Computed values

ScSbS₃ (R3m); r2SCAN+D4; K0: 37 GPa
Ni2Zn11 (I-43m); r2SCAN; K0: 118 GPa
Mg₃WO₆ (R3̄); r2SCAN; K0: 146 GPa
Ag₂₄Mg₇SnF₄₈ (P1̄); r2SCAN; K0: 68 GPa
TiNbGaC (P-3m1); r2SCAN; K0: 170 GPa
Ca₃Mg₇Pd₄ (C2/m); r2SCAN+rVV10; K0: 55 GPa
Cu₃Mg(OH)₆Cl₂ (P3̄m1); r2SCAN+U+rVV10; K0: 51 GPa
Ti3ZnB4 (Pmmm); r2SCAN; K0: 201 GPa
W₂Al₃Ge (C2); r2SCAN; K0: 182 GPa
In₂₃Se₂₈ (Cm); r2SCAN+rVV10; K0: 42 GPa
SrNb₂O₆ (Fm3̄m); r2SCAN+rVV10; K0: 209 GPa
Cu₂VO₃(AsO₄) (Cm); r2SCAN+U+rVV10; K0: 105 GPa
Li₂CoTi₄O₄(PO₄)₄ (P1); r2SCAN+U; K0: 112 GPa
MgZn7Ni8O16 (R-3m); r2SCAN+U; K0: 200 GPa
Sr₄Co₃O₁₀ (P2₁/c); r2SCAN; K0: 115 GPa
TlAs₃O₈ (P3̄); r2SCAN; K0: 38 GPa
BaSm₄Si₃O₁₂Se (P6₃); r2SCAN; K0: 109 GPa
Ni₃IrSi₄ (Pm); r2SCAN; K0: 192 GPa
Ti₂MoHg (P4/mmm); r2SCAN; K0: 144 GPa
Ti₂BN (Cmcm); r2SCAN+rVV10; K0: 245 GPa
La₃ZrIn₁₂ (P4/mmm); r2SCAN; K0: 59 GPa
Ti₂Ge (P6₃/mmc); r2SCAN; K0: 137 GPa
NaCaAlSi₂O₇ (P2₁); r2SCAN; K0: 88 GPa
YZrGa₃ (Cmmm); r2SCAN; K0: 83 GPa
ZrCoSiH (P4/nmm); r2SCAN; K0: 174 GPa
C49 HfSi₂ (Cmcm); r2SCAN; K0: 136 GPa
TiCo₅ (Cmmm); r2SCAN; K0: 194 GPa
Ti₄BN₂ (Cmcm); r2SCAN; K0: 232 GPa
BaC₄O₄ (I4/mcm); r2SCAN+rVV10; K0: 57 GPa
Sc₃Rh₅B₂ (P4/mbm); r2SCAN; K0: 189 GPa
SrBi₂O₆ (P3̄1m); PBEsol; K0: 80 GPa
Zr9W4B (P63/mmc); r2SCAN; K0: 143 GPa